[r2SCAN] a-InGaZnO₄ model prepared by cooling at 3 K/ps, Ga atom (bonded to 4 O; to 5 O without the defect; 2.58 Å from the defect) at an O vacancy (charge +2; the missing O was bonded to 2 In, 1 Ga and 1 Zn; nearest metals Zn at 2.0 Å, In at 2.4 Å, Ga at 2.6 Å, In at 2.8 Å and Zn at 3.2 Å) (remark: such values missed their lab check; a learned potential made the glass): quadrupole coupling C_Q of ⁷¹Ga = 27.4 MHz, field-gradient asymmetry η = 0.84